Calculated properties

Compound & Space group & Case & Theory & Remark & Result & measured \\
\hline
cubic Ba2IrPtO6 & Fm-3m & - & vdW-DF & - & N(E) within ~0.2 eV of EF 1.292 states/eV per atom & - \\
tetragonal Zr5S4 & I4/m & +1.5% equibiaxial strain in (001), other strain components zero & r2SCAN-L & - & N(E) within ~0.2 eV of EF 0.763 states/eV per atom & - \\
tetragonal TiW2Al5 & P4/mmm & -0.5% uniaxial deformation along [110] & PBEsol & - & N(E) within ~0.2 eV of EF 0.599 states/eV per atom; E(ε) − E(0) 0.270 meV atom⁻¹; uniaxial stress σ (positive in tension) -1.312 GPa & - \\
orthorhombic Cr3C2 & Cmcm & (001)-plane biaxial strain: +1% & HSE12 & - & N(E) within ~0.2 eV of EF 0.368 states/eV per atom & - \\
monoclinic Ba4PtOI2 & P2/m & - & mBEEF & - & N(E) within ~0.2 eV of EF 0.402 states/eV per atom & - \\
orthorhombic FeCo2Zn3 & Cmmm & - & BEEF-vdW & - & N(E) within ~0.2 eV of EF 0.999 states/eV per atom; spin polarization near EF -73.38 %; largest atomic spin magnetic moment 2.466 μB & - \\
Ga2S2Te & R-3m & -1% biaxial strain in the (0001) plane & rev-vdW-DF2 & - & N(E) within ~0.2 eV of EF 0.254 states/eV per atom; E(ε) − E(0) 2.286 meV atom⁻¹; mean in-plane stress σ∥ (positive = tensile) -1.526 GPa & - \\
HfTiBr6 & P-31m & - & rev-vdW-DF2 & - & N(E) within ~0.2 eV of EF 0.702 states/eV per atom; spin polarization near EF 82.78 % & - \\
L12 FePt3 & - & +1.6% uniaxial deformation along [111] & r2SCAN & not the ground state & N(E) within ~0.2 eV of EF 0.758 states/eV per atom; mean magnitude of the group velocity on the Fermi surface 4.145 10⁵ m/s; spin polarization near EF -26.10 %; largest atomic spin magnetic moment 3.517 μB; E(ε) − E(0) 3.315 meV atom⁻¹; uniaxial stress σ (positive in tension) 4.537 GPa & unstrained FePt3 (Cu3Au type, Pm-3m): ordered moment 3.3 μB (for Fe, atomically ordered, neutron diffraction) \\
tetragonal LaNiRhSn2 & P4/nmm & (001)-plane biaxial strain: -4.5% & LDA & doubtful & N(E) within ~0.2 eV of EF 0.560 states/eV per atom & - \\
cubic NbFe4Rh & F-43m & parallel magnetic moments & PBEsol & - & N(E) within ~0.2 eV of EF 1.176 states/eV per atom; spin polarization near EF -3.43 %; largest atomic spin magnetic moment 1.586 μB & - \\
tetragonal EuNiSn3 & I4mm & (001)-plane biaxial strain: +1.6% & r2SCAN & - & N(E) within ~0.2 eV of EF 0.485 states/eV per atom; spin polarization near EF 28.16 %; largest atomic spin magnetic moment 6.528 μB; E(ε) − E(0) 4.173 meV atom⁻¹; mean in-plane stress σ∥ (positive = tensile) 1.776 GPa & - \\
tetragonal Pt6AgAu & P4/mmm & (001)-plane biaxial strain: +1.5% & TPSS & - & N(E) within ~0.2 eV of EF 0.919 states/eV per atom & - \\
orthorhombic Zr2Ni3 & Cmce & - & PBEsol & - & N(E) within ~0.2 eV of EF 1.079 states/eV per atom; modulus of rigidity (Hill average) 49.51 GPa; E_VRH 135.2 GPa; Poisson's ratio (Hill) 0.365; longitudinal sound velocity vl (polycrystalline) 5.395 km s⁻¹; aggregate shear-wave velocity VS 2.487 km s⁻¹ & - \\
tetragonal Ti4WCu3 & P4/mmm & (100)-plane biaxial strain: -4.5% & PBEsol & - & N(E) within ~0.2 eV of EF 1.240 states/eV per atom; spin polarization near EF 1.64 %; largest atomic spin magnetic moment 0.327 μB; E(ε) − E(0) 24.80 meV atom⁻¹; mean in-plane stress σ∥ (positive = tensile) -4.340 GPa & - \\
hexagonal HfCuSi & P63/mmc & - & HSE06 & - & N(E) within ~0.2 eV of EF 0.277 states/eV per atom & - \\
tetragonal Ti5Mo4Ni & P4/mmm & - & PBEsol & - & N(E) within ~0.2 eV of EF 1.250 states/eV per atom & - \\
purple plague (AuAl2) & - & +4.5% shear deformation between [001] and [110] & r2SCAN & - & N(E) within ~0.2 eV of EF 0.292 states/eV per atom; mean magnitude of the group velocity on the Fermi surface 10.88 10⁵ m/s; E(ε) − E(0) 5.783 meV atom⁻¹; shear stress component 2.475 GPa & - \\
trigonal TaW2S2Se4 & P3m1 & - & LDA & - & N(E) within ~0.2 eV of EF 0.315 states/eV per atom & - \\
Ti2ZrRuN4 & P-6m2 & - & HSE03 & - & N(E) within ~0.2 eV of EF 0.667 states/eV per atom & - \\
orthorhombic Ti2TaAl3 & Cmmm & -3.6% uniaxial deformation along [100] & r2SCAN & - & N(E) within ~0.2 eV of EF 0.626 states/eV per atom; E(ε) − E(0) 7.585 meV atom⁻¹; uniaxial stress σ (positive in tension) -3.486 GPa & - \\
tetragonal Ta4Mo & I4/m & - & AM05 & - & N(E) within ~0.2 eV of EF 1.040 states/eV per atom & - \\
orthorhombic V3PtB4 & Pmmm & - & AM05 & - & N(E) within ~0.2 eV of EF 0.794 states/eV per atom & - \\
V3Ni & Pm-3n & -2% uniaxial strain along [111] & SG4 & - & N(E) within ~0.2 eV of EF 1.462 states/eV per atom; E(ε) − E(0) 3.570 meV atom⁻¹; uniaxial stress σ (positive in tension) -4.548 GPa & - \\